Calculated properties

| crystal | symmetry | theory | result |
|---|---|---|---|
| Cs$_{2}$PuBrCl$_{5}$ | Cm, no. 8 | PBEsol | mean distance from Cl to its nearest neighbour 2.569 Å; mean distance from Br to its nearest neighbour 2.734 Å |
| Al2CO | P-4m2 | TASK | calculated band gap 2.0 eV |